Task: estimate the r²SCAN result for a (221)-oriented surface of L12 AgCu3 (No. 221).
Answer: work function φ 4.46 eV